First-principles data

| crystal | space group | case | functional | remark | result |
|---|---|---|---|---|---|
| P2S2Te | I4/mmm | - | RPA@r2SCAN | - | formation energy 0.43 eV per atom |
| MgSnH6 | P312 | - | HSE06 | - | elastic constant C33 81.22 GPa; elastic constant C44 31.08 GPa; Poisson's ratio (Hill average) 0.191; longitudinal speed of sound in a polycrystal 4.743 km/s; transverse speed of sound in a polycrystal 2.932 km/s; elastic Debye temperature 441.0 K |
| lead cadmium sulfide (Pb3Cd2S5) | I4/mmm | +0.75% biaxial strain in the (100) plane | r2SCAN | - | volume 24.5 Å³ per atom |
| mawsonite (Cu6Fe2SnS8) | - | +1.5% biaxial strain in the (001) plane | HSE06 | not the ground state | computed band gap 0.00 eV |